Computed values

Calculations on La2CuGaAl6 in P4mm with r²SCAN yield a mean Bader charge (La) of 1.36 e, a mean Bader charge (Cu) of -2.07 e, a mean Bader charge (Ga) of -2.07 e and a mean Bader charge (Al) of 0.24 e.
Calculations on Nb5RuIr4 in P4/mmm with r²SCAN yield a mean Bader charge (Nb) of 1.19 e, a mean Bader charge (Ru) of -1.03 e and a mean Bader charge (Ir) of -1.23 e.
Calculations on BaCu2GaSe4 in I-42m with r²SCAN yield a mean Bader charge (Ba) of 1.45 e, a mean Bader charge (Cu) of 0.49 e, a mean Bader charge (Ga) of 1.07 e and a mean Bader charge (Se) of -0.88 e.
Calculations on Na2PdO3 in C2/m with r²SCAN yield a mean Bader charge (Na) of 0.86 e, a mean Bader charge (Pd) of 1.42 e and a mean Bader charge (O) of -1.05 e.
Calculations on La2RhIr3As4 in P-4m2 with r²SCAN yield a mean Bader charge (La) of 1.61 e, a mean Bader charge (Rh) of -0.34 e, a mean Bader charge (Ir) of -0.78 e and a mean Bader charge (As) of -0.14 e.
Calculations on Y3Cu2Sn4 in C2/m with r²SCAN yield a mean Bader charge (Y) of 1.58 e, a mean Bader charge (Cu) of -0.43 e and a mean Bader charge (Sn) of -0.97 e.
With r2SCAN+U, we obtain for K3NaFe2O8 in P-3m1 a mean Bader charge (K) of 0.88 e, a mean Bader charge (Na) of 0.89 e, a mean Bader charge (Fe) of 1.88 e and a mean Bader charge (O) of -0.91 e.
With r2SCAN+rVV10, we obtain for C8H24Cl2CuN4O8 in P-1 a mean Bader charge (N) of -1.10 e, a mean Bader charge (H) of 0.12 e, a mean Bader charge (Cu) of 1.05 e, a mean Bader charge (C) of 0.30 e, a mean Bader charge (O) of -1.06 e and a mean Bader charge (Cl) of 3.30 e.
With r²SCAN, we obtain for Mg5Pd4Al4 in I4/m a mean Bader charge (Mg) of 1.53 e, a mean Bader charge (Pd) of -3.09 e and a mean Bader charge (Al) of 1.17 e.
With r²SCAN, we obtain for SrCa4Ag in P2_1/m a mean Bader charge (Sr) of 0.87 e, a mean Bader charge (Ca) of 0.65 e and a mean Bader charge (Ag) of -3.46 e.
Calculations on CoCu2Al3 in P4/mmm with r²SCAN yield a mean Bader charge (Co) of -2.22 e, a mean Bader charge (Cu) of -1.42 e and a mean Bader charge (Al) of 1.69 e.
Calculations on BaMg3Pt2 in C2/m with r²SCAN yield a mean Bader charge (Ba) of 1.25 e, a mean Bader charge (Mg) of 1.45 e and a mean Bader charge (Pt) of -2.80 e.
With r²SCAN, we obtain for YMnGe in Pnma a mean Bader charge (Y) of 1.56 e, a mean Bader charge (Mn) of 0.19 e and a mean Bader charge (Ge) of -1.75 e.
Calculations on Ca2ZnBiAs in P21/m with r2SCAN+rVV10 yield a mean Bader charge (Ca) of 1.43 e, a mean Bader charge (Zn) of 0.08 e, a mean Bader charge (Bi) of -1.28 e and a mean Bader charge (As) of -1.67 e.
Calculations on EuReH9 in Cmcm with r²SCAN yield a mean Bader charge (Eu) of 1.61 e, a mean Bader charge (Re) of 1.22 e and a mean Bader charge (H) of -0.31 e.
Calculations on C17H16Cl2FePdS2 in P-1 with r2SCAN+rVV10 yield a mean Bader charge (Fe) of 0.84 e, a mean Bader charge (Pd) of 0.53 e, a mean Bader charge (C) of -0.13 e, a mean Bader charge (H) of 0.09 e, a mean Bader charge (S) of 0.20 e and a mean Bader charge (Cl) of -0.56 e.
With r2SCAN+rVV10, we obtain for BaSnP2 in C2/c a mean Bader charge (Ba) of 1.41 e, a mean Bader charge (Sn) of 0.97 e and a mean Bader charge (P) of -1.19 e.
With r2SCAN+U, we obtain for Sr2NiRuO6 in I4/m a mean Bader charge (Sr) of 1.64 e, a mean Bader charge (Ni) of 1.41 e, a mean Bader charge (Ru) of 2.22 e and a mean Bader charge (O) of -1.15 e.
Calculations on Ba4SrInAl5 in P-6m2 with r²SCAN yield a mean Bader charge (Ba) of 1.04 e, a mean Bader charge (Sr) of 1.25 e, a mean Bader charge (In) of -2.13 e and a mean Bader charge (Al) of -0.66 e.
Calculations on Fr2PtP2 in Cmcm with r2SCAN+rVV10 yield a mean Bader charge (Fr) of 0.75 e, a mean Bader charge (Pt) of -0.45 e and a mean Bader charge (P) of -0.52 e.
Calculations on ZnInGa6 in P4/mmm with r²SCAN yield a mean Bader charge (Zn) of 0.08 e, a mean Bader charge (In) of 0.21 e and a mean Bader charge (Ga) of -0.05 e.
Calculations on Cs3Ag2CdBr9 in P-3m1 with r2SCAN+rVV10 yield a mean Bader charge (Cs) of 0.86 e, a mean Bader charge (Ag) of 0.66 e, a mean Bader charge (Cd) of 1.06 e and a mean Bader charge (Br) of -0.55 e.
With r2SCAN+rVV10, we obtain for Rb2SiS4 in C2/m a mean Bader charge (Rb) of 0.84 e, a mean Bader charge (Si) of 2.68 e and a mean Bader charge (S) of -1.09 e.
Calculations on AsTe3 in R-3m with r2SCAN+rVV10 yield a mean Bader charge (As) of -0.05 e and a mean Bader charge (Te) of 0.02 e.
Calculations on LaVOTe2 in C2/m with r²SCAN yield a mean Bader charge (La) of 1.95 e, a mean Bader charge (V) of 1.28 e, a mean Bader charge (O) of -1.36 e and a mean Bader charge (Te) of -0.94 e.
Calculations on Cs3Cu2Cl5 in Pnma with r2SCAN+rVV10 yield a mean Bader charge (Cs) of 0.86 e, a mean Bader charge (Cu) of 0.56 e and a mean Bader charge (Cl) of -0.74 e.
With r²SCAN, we obtain for Mn2Pd5Sb in Pbam a mean Bader charge (Mn) of 0.94 e, a mean Bader charge (Pd) of -0.46 e and a mean Bader charge (Sb) of 0.40 e.
Calculations on La3Au2Sn4 in C2/m with r²SCAN yield a mean Bader charge (La) of 1.54 e, a mean Bader charge (Au) of -1.24 e and a mean Bader charge (Sn) of -0.54 e.
With r2SCAN+U, we obtain for LiMnPu2O8 in Cmmm a mean Bader charge (Li) of 0.92 e, a mean Bader charge (Mn) of 1.90 e, a mean Bader charge (Pu) of 2.70 e and a mean Bader charge (O) of -1.03 e.
With r²SCAN, we obtain for MnAgAuAl in F-43m a mean Bader charge (Mn) of 0.87 e, a mean Bader charge (Ag) of -0.66 e, a mean Bader charge (Au) of -1.70 e and a mean Bader charge (Al) of 1.49 e.
Calculations on GdVO3 in Pnma with r2SCAN+U yield a mean Bader charge (Gd) of 2.15 e, a mean Bader charge (V) of 1.92 e and a mean Bader charge (O) of -1.36 e.
Calculations on ZrCo2Pt in P4/mmm with r²SCAN yield a mean Bader charge (Zr) of 1.67 e, a mean Bader charge (Co) of -0.17 e and a mean Bader charge (Pt) of -1.34 e.